Simulation summary

- Ba<sub>2</sub>Si<sub>3</sub>Ge (No. 44): optB88-vdW (remark: doubtful: it includes the strain energy of another functional's geometry) mixing enthalpy with respect to I41/amd BaGe<sub>2</sub> and I41/amd BaSi<sub>2</sub> 5.490 meV per atom